Simulation summary

Task: estimate the GGA-PBEsol result for the (010) ZrTaC<sub>2</sub> surface [No. 12] (d<sub>slab</sub> = 4.8 Å).
Answer: workfunction 3.77 eV

Task: estimate the HSE result for the S<sub>P</sub> defect (site 2 of 4) in a sheet of silicon diphosphide (1 of 32 replaced).
Answer: calculated largest eigenvalue gap in the neighborhood of the Fermi level 1.943 eV and calculated ε(lowest unoccupied) − ε(highest occupied) 0.000 eV

Q: What does SevenNet-0 (machine-learned potential) give for the (11-20) RuIr surface [No. 187] (d<sub>slab</sub> = 4.1 Å)?
A: The γ<sub>surf</sub> is 2.71 J m-2.

Q: What does r²SCAN give for the (110) Y<sub>2</sub>ScAg surface [No. 123] (d<sub>slab</sub> = 9.9 Å)?
A: The workfunction is 2.94 eV.

Task: estimate the r²SCAN result for a two-dimensional (2D) nanosheet of NbWS<sub>3</sub>Se (remark: doubtful).
Answer: workfunction 5.99 eV

Q: What does vdW-DF-C09 give for MgLaNi<sub>2</sub>Ga<sub>2</sub> [No. 164]?
A: The density of states within about 0.2 eV of the Fermi energy is 0.623 states/eV per atom.

Q: What does HSE give for CsRbAu<sub>2</sub>SSe [No. 6]?
A: The volume is 38.7 Å^3/atom.

Q: What does r²SCAN give for a neutral O interstitial in TaNb15 [Cmmm] (32-atom cell)?
A: The greatest distance moved by any host atom is 0.384 Å.